DFT results

Q: What does PBEsol+DMFT give for monoclinic MoTeS4 (P2/m)?
A: The long-time d-shell moment in the paramagnet (maximum over sites) is 1.726 μ_B and the maximum short-time (τ = 0) d-shell moment is 2.341 μ_B.

Task: estimate the PBEsol+DMFT result for tetragonal FeRhNi (I4mm).
Answer: long-time d-shell moment in the paramagnet (maximum over sites) 2.127 μ_B and maximum short-time (τ = 0) d-shell moment 2.563 μ_B

Q: What does PBEsol+DMFT give for tetragonal NbRhAl2 (P4/mmm)?
A: The long-time d-shell moment in the paramagnet (maximum over sites) is 0.096 μ_B, the maximum short-time (τ = 0) d-shell moment is 1.713 μ_B and the m*/m_band is 1.091.

Task: estimate the PBEsol+DMFT result for tetragonal ordered Hf0.5Ti0.5O2 (I4_1/amd).
Answer: long-time d-shell moment in the paramagnet (maximum over sites) 0.022 μ_B and maximum short-time (τ = 0) d-shell moment 1.219 μ_B

Task: estimate the PBEsol+DMFT result for rhombohedral Fe2Pd2Al (R-3m).
Answer: long-time d-shell moment in the paramagnet (maximum over sites) 2.581 μ_B and maximum short-time (τ = 0) d-shell moment 2.772 μ_B

Task: estimate the PBEsol+DMFT result for Mg4CoNiO6 (C2/m).
Answer: long-time d-shell moment in the paramagnet (maximum over sites) 2.870 μ_B and maximum short-time (τ = 0) d-shell moment 2.891 μ_B

Q: What does PBEsol+DMFT give for tetragonal Mn3FeNi2 (P4/mmm) (biaxially strained by -3% in the (110) plane)?
A: The long-time d-shell moment in the paramagnet (maximum over sites) is 3.463 μ_B and the maximum short-time (τ = 0) d-shell moment is 3.630 μ_B.

Task: estimate the PBEsol+DMFT result for PtMn (P4/mmm) (-1.6% uniaxial strain along [001]).
Answer: long-time d-shell moment in the paramagnet (maximum over sites) 3.938 μ_B and maximum short-time (τ = 0) d-shell moment 4.041 μ_B

Task: estimate the PBEsol+DMFT result for rhombohedral HfMoS4 (R3m).
Answer: long-time d-shell moment in the paramagnet (maximum over sites) 0.000 μ_B, maximum short-time (τ = 0) d-shell moment 1.757 μ_B and m*/m_band 1.018

Q: What does PBEsol+DMFT give for cubic Mn2FeGa?
A: The long-time d-shell moment in the paramagnet (maximum over sites) is 2.939 μ_B and the maximum short-time (τ = 0) d-shell moment is 3.251 μ_B.

Task: estimate the PBEsol+DMFT result for tetragonal VGa3 (I4/mmm).
Answer: long-time d-shell moment in the paramagnet (maximum over sites) 0.245 μ_B, maximum short-time (τ = 0) d-shell moment 1.894 μ_B and m*/m_band 1.312

Task: estimate the PBEsol+DMFT result for tetragonal FeNiCu2 (I-4m2).
Answer: long-time d-shell moment in the paramagnet (maximum over sites) 2.475 μ_B and maximum short-time (τ = 0) d-shell moment 2.678 μ_B

Task: estimate the PBEsol+DMFT result for geikielite (MgTiO3) (R-3).
Answer: long-time d-shell moment in the paramagnet (maximum over sites) 0.036 μ_B and maximum short-time (τ = 0) d-shell moment 1.168 μ_B

Task: estimate the PBEsol+DMFT result for orthorhombic NiGe2 (Pnnm) (cell parameters taken from PtGe2).
Answer: long-time d-shell moment in the paramagnet (maximum over sites) 0.048 μ_B, maximum short-time (τ = 0) d-shell moment 1.008 μ_B and m*/m_band 1.121

Task: estimate the PBEsol+DMFT result for hexagonal TiSe (P6_3/mmc).
Answer: long-time d-shell moment in the paramagnet (maximum over sites) 0.183 μ_B, maximum short-time (τ = 0) d-shell moment 1.651 μ_B and m*/m_band 1.284

Task: estimate the PBEsol+DMFT result for L12 Mn3Pt (under uniaxial strain of +1.2% in the [110] direction).
Answer: long-time d-shell moment in the paramagnet (maximum over sites) 3.776 μ_B and maximum short-time (τ = 0) d-shell moment 3.893 μ_B

Q: What does PBEsol+DMFT give for trigonal TiMoSSe3 (P3m1) (biaxially strained by +1.6% in the (0001) plane)?
A: The long-time d-shell moment in the paramagnet (maximum over sites) is 0.097 μ_B, the maximum short-time (τ = 0) d-shell moment is 1.773 μ_B and the m*/m_band is 1.113.

Q: What does PBEsol+DMFT give for tetragonal FeCuO (P4/nmm) (remark: not the ground state)?
A: The long-time d-shell moment in the paramagnet (maximum over sites) is 3.713 μ_B and the maximum short-time (τ = 0) d-shell moment is 3.775 μ_B.

Q: What does PBEsol+DMFT give for SrRhGe3 (I4mm)?
A: The long-time d-shell moment in the paramagnet (maximum over sites) is 0.035 μ_B, the maximum short-time (τ = 0) d-shell moment is 1.136 μ_B and the m*/m_band is 1.026.

Q: What does PBEsol+DMFT give for monoclinic FeIrRh3 (Cm) (remark: not the ground state)?
A: The long-time d-shell moment in the paramagnet (maximum over sites) is 2.351 μ_B and the maximum short-time (τ = 0) d-shell moment is 2.701 μ_B.

Task: estimate the PBEsol+DMFT result for Sc3Zr2TiCo6 (Cmmm) (-2.4% biaxial strain in the (001) plane).
Answer: long-time d-shell moment in the paramagnet (maximum over sites) 0.351 μ_B, maximum short-time (τ = 0) d-shell moment 1.608 μ_B and m*/m_band 1.574

Task: estimate the PBEsol+DMFT result for tetragonal CoAgNi4Ga2 (I4/mmm).
Answer: long-time d-shell moment in the paramagnet (maximum over sites) 1.500 μ_B, maximum short-time (τ = 0) d-shell moment 1.799 μ_B and m*/m_band 3.444

Task: estimate the PBEsol+DMFT result for CrZrAs2 (P-3m1).
Answer: long-time d-shell moment in the paramagnet (maximum over sites) 3.227 μ_B and maximum short-time (τ = 0) d-shell moment 3.487 μ_B

Q: What does PBEsol+DMFT give for monoclinic RhClI2 (C2/m)?
A: The long-time d-shell moment in the paramagnet (maximum over sites) is 0.000 μ_B and the maximum short-time (τ = 0) d-shell moment is 1.134 μ_B.

Q: What does PBEsol+DMFT give for orthorhombic NbZr3N4 (Pmmm)?
A: The long-time d-shell moment in the paramagnet (maximum over sites) is 0.119 μ_B, the maximum short-time (τ = 0) d-shell moment is 1.607 μ_B and the m*/m_band is 1.054.

Task: estimate the PBEsol+DMFT result for trigonal Fe2Co (P-3m1).
Answer: long-time d-shell moment in the paramagnet (maximum over sites) 2.277 μ_B and maximum short-time (τ = 0) d-shell moment 2.597 μ_B

Task: estimate the PBEsol+DMFT result for orthorhombic TiAgZnGa (Pmmm).
Answer: long-time d-shell moment in the paramagnet (maximum over sites) 0.290 μ_B, maximum short-time (τ = 0) d-shell moment 1.731 μ_B and m*/m_band 1.227

Q: What does PBEsol+DMFT give for hexagonal Sr2NiCuAs2 (P-6m2)?
A: The long-time d-shell moment in the paramagnet (maximum over sites) is 0.209 μ_B, the maximum short-time (τ = 0) d-shell moment is 0.952 μ_B and the m*/m_band is 1.546.

Q: What does PBEsol+DMFT give for Ta3WCo2 (Fmm2) (-1.5% biaxial strain in the (001) plane)?
A: The long-time d-shell moment in the paramagnet (maximum over sites) is 0.075 μ_B, the maximum short-time (τ = 0) d-shell moment is 1.438 μ_B and the m*/m_band is 1.075.

Task: estimate the PBEsol+DMFT result for WC-type MoN.
Answer: long-time d-shell moment in the paramagnet (maximum over sites) 0.074 μ_B, maximum short-time (τ = 0) d-shell moment 1.698 μ_B and m*/m_band 1.113

Q: What does PBEsol+DMFT give for tetragonal Ba2VO4 (I4/mmm) (under biaxial strain of +3% in the (100) plane, other dimensions fixed)?
A: The long-time d-shell moment in the paramagnet (maximum over sites) is 0.984 μ_B and the maximum short-time (τ = 0) d-shell moment is 1.560 μ_B.

Task: estimate the PBEsol+DMFT result for orthorhombic CaCdCu4O6 (Pmm2).
Answer: long-time d-shell moment in the paramagnet (maximum over sites) 0.832 μ_B and maximum short-time (τ = 0) d-shell moment 0.935 μ_B